Calculated properties

Calculations on neutral V_Pd in B20 GaPd with DFT (LDA) yield a change in total supercell magnetisation on introducing a vacancy of 0.00 μB.
Calculations on neutral V_Se in Cd2Se3Zn in Imm2 with hybrid DFT (HSE06) yield a change in total supercell magnetisation on introducing a vacancy of 0.00 μB.
With DFT (PBEsol), we obtain for neutral V_O in Ba2NiO3PSc in P4/nmm a change in total supercell magnetisation on introducing a vacancy of 0.90 μB.
Calculations on a neutral Fe vacancy in Tm9Fe10Ge10 in Immm with DFT (r2SCAN) (remark: 4f moments left out) yield a change in total supercell magnetisation on introducing a vacancy of 2.2 μB.